Simulation summary

* the reaction Cu(hfac)(cod)* → Cu(cod)* + hfac* on Al-terminated θ-CuAl2(001) precovered with 1.6 hfac per nm², 1.83 nm² cell, cod: 1,5-cyclooctadiene, hfac: hexafluoroacetylacetonate: rev-vdW-DF2 (remark: the barrier may be far too high, as the path may not begin at the reactant's lowest pose; the surface itself rearranges; the layer rearranges into a higher form than its reference, and a lower one may exist) Cu-O distance in the transition state (breaking bond) 3.29 Å, magnitude of the transition state's imaginary frequency (rigid slab) 141 cm-1, net Bader charge on the adsorbate in the transition state -2.93 e, zero-point correction to the forward barrier -0.04 eV